{"formula": "CH3C(O)OOH + SiHF(OH)2 → CH3COOH + SiF(OH)3 (in water)", "case": "1 M in pure H2O, no dissociation, no explicit solvent waters", "xc": "r2SCAN-D4/SMD//B3LYP-D4", "remark": "checked against only a few measurements", "free energy of reaction ΔGr (T = 25 °C) [kJ mol⁻¹]": -437.4}